With HISS, we obtain for a manganese dopant on an iron site (Mn_Fe) in FeCo3Ga2 (P-3m1) (doped with 25% manganese) a maximum atom-resolved spin moment of 3.775 μB. Calculations on the Ru2CoCuAl4 (110) surface (P4mm) (6.3 Å thick film) with PBEsol yield a WF of 4.83 eV. Calculations on a titanium dopant on a bismuth site (Ti_Bi) in Ca2BiAsO6 (Cmc21) (site fraction 1/4) with LDA (remark: doubtful: it includes the strain energy of another functional's geometry) yield a ΔE_sub of -3.39 eV. With PET-OMat-S (machine-learned potential), we obtain for a neutral aluminum antisite on the antimony site (Al_Sb) in Al4PAsSb2 (Amm2) (48-atom simulation cell, with respect to the elemental phases) a defect formation energy of 2.18 eV.